DFT results

the reaction SiH3CH3* → CH3* + SiH3* on Co/Si-terminated CoSi(100) by harmonic transition-state theory on RPBE//rev-vdW-DF2 (remark: it probably has a faster way to split) -> log10 of the forward rate constant in s⁻¹ (200 °C) 1.6, log10 of the forward rate constant in s⁻¹ (300 °C) 3.5, log10 of the forward rate constant in s⁻¹ (400 °C) 4.9, log10 of the backward rate constant in s⁻¹ (300 °C, per site at unit coverages) 5.1, log10 of the reaction probability per collision from the gas (300 °C) -8.6
pristine Ru(0001), reaction Ru(tmm)(CO)3 → Ru(tmm)(CO)2* + CO* (Ru(tmm)(CO)3 = tricarbonyl(trimethylenemethane)ruthenium) at a full inhibitor layer of methanesulfonic acid (bound by MeSO3H → CH3SO3* + ½ H2; 5.7 per nm²), less one molecule per cell,, 1.57 nm² supercell by rev-vdW-DF2//r2SCAN+rVV10 (remark: not checked against measurements; a structure isn't fully relaxed; a surface atom is drawn up, over an unknown barrier; from a constrained structure, not a true saddle; the inhibitors move aside, over an unknown barrier) -> transition-state energy (relative to the separated reactants) 3.53 eV, activation barrier (from the adsorbed state) 4.08 eV, shift of the transition-state energy by the inhibitor (inhibited less uninhibited surface, each at its best site) 6.87 eV
WOBr4* dissociation to WBr4* + O* at the (110) surface of tungsten by harmonic transition-state theory on rev-vdW-DF2 (remark: this method missed its lab check on barriers; only an estimate, as no saddle converged; a reactant or product has no intact minimum) -> log10 of the backward rate constant in s⁻¹ (300 °C, per site at unit coverages) 0.6
anatase titanium dioxide, rhenium incorporated on the titanium sublattice (Re<sub>Ti</sub>), best-case growth conditions for incorporation, μ_Re = 0 eV and μ_Ti = -5.07 eV with the elemental standard states as zero by r2SCAN with HSE06 band edges (remark: not checked against measurements) -> formation energy with Fermi level at valence band top (charge +3) -7.22 eV, formation energy with Fermi level at valence band top (charge +2) -4.94 eV, formation energy with Fermi level at valence band top (charge +1) -2.30 eV, formation energy with Fermi level at valence band top (charge 0) 0.63 eV, formation energy with Fermi level at valence band top (charge -1) 4.66 eV, formation energy with Fermi level in mid gap -1.77 eV